DFT results

According to PBEsol, the (110) surface of La3AgO6 [P2/m] (9.5 Å film) has an electron affinity of 4.3 eV. At the HSE06 level, the Ca2Ti2SnO8 (110) surface [C2/m, no. 12] (5.3 Å slab) shows an electron affinity of 3.1 eV. At the HSE06 level, the Cd4AsSe2I (100) surface [I-42m, no. 121] (9.3 Å slab) shows an electron affinity of 3.6 eV. According to r2SCAN, the (11-20) surface of LiCaGaF6 [P312] (5.1 Å film) has an electron affinity of 2.6 eV. At the HSE06 level, the Sr3Ga2O6 (101) surface [I4/mmm, no. 139] (11.3 Å slab) shows an electron affinity of 2.7 eV. At the HISS level, Al replacing Ge (Al_Ge) in a sheet of GeO (25% Al doping) (remark: doubtful) shows an electron affinity of 2.8 eV. According to HISS, the LaMnSbO6 (11-20) surface [P312, no. 149] (5.1 Å slab) has an electron affinity of 4.6 eV. At the HISS level, the ordered CdS0.2Se0.2Te0.6 (010) surface [Cm, no. 8] (6.7 Å slab) shows an electron affinity of 3.6 eV. At the LDA level, the (110) surface of alpha-PbO2-type SnO2 [Pbcn] (3.7 Å film) shows an electron affinity of 6.4 eV. As measured, SnO2 (P42/mnm) has an electron affinity of 5 eV. At the r2SCAN+D3(BJ) level, a nanosheet of Hf3S2Se2Te2 [C2, no. 5] (2 monolayers) shows an electron affinity of 4.9 eV. According to vdW-DF2, the ordered PbSn2S1.5Se1.5 (110) surface [P2/m, no. 10] (10.8 Å slab) has an electron affinity of 4.5 eV. At the PBEsol+D3(BJ) level, the ordered Si0.5Ge0.5O2 (010) surface [Cmmm, no. 65] (12.3 Å slab) shows an electron affinity of 5.6 eV. At the TASK level, the InSbSe2 (10-10) surface [R-3m, no. 166] (12.0 Å slab) shows an electron affinity of 3.8 eV. At the HSE06 level, O replacing Br (O_Br) in a sheet of RhTeBr (1/12 substitution) shows an electron affinity of 4.6 eV. According to r2SCAN, the (100) surface of Tl4InBr5 [I4/m] (20.7 Å film) has an electron affinity of 3.0 eV. At the PBEsol+D3(BJ) level, the CsBeCl3 (110) surface [C2/m, no. 12] (20.9 Å slab) shows an electron affinity of 1.2 eV.